Computed values

* Na₄CaMgPd₄ [Cmmm]: r2SCAN shear modulus 11 GPa, Young's modulus 29 GPa
* NaZrPd₆ [P4/mmm]: r2SCAN shear modulus 49 GPa, Young's modulus 131 GPa
* Sr₄AcAsSe₄ [I4/mmm]: r2SCAN+rVV10 shear modulus 33 GPa, Young's modulus 81 GPa
* Sc2AsS [P63/mmc]: r2SCAN shear modulus 63 GPa, Young's modulus 155 GPa
* VO₂F [Cmcm]: r2SCAN+rVV10 shear modulus 44 GPa, Young's modulus 105 GPa
* Ni8CrNb15O48 [P1]: r2SCAN+U shear modulus 77 GPa, Young's modulus 201 GPa
* inverse spinel CdIn₂S₄ [Imma]: r2SCAN shear modulus 24 GPa, Young's modulus 66 GPa
* Ni₂RuAl₂Te [P4/nmm]: r2SCAN shear modulus 35 GPa, Young's modulus 85 GPa
* LiTi₁₃Al₂₆ [Pmmm]: r2SCAN shear modulus 85 GPa, Young's modulus 204 GPa
* spinel ZnSc₂Se₄: r2SCAN+rVV10 shear modulus 30 GPa, Young's modulus 78 GPa
* LaBi₇S₁₂ [P2₁/m]: r2SCAN+rVV10 shear modulus 21 GPa, Young's modulus 54 GPa
* CsLa₄Ta₅W₃O₂₈ [P1]: r2SCAN shear modulus 25 GPa, Young's modulus 57 GPa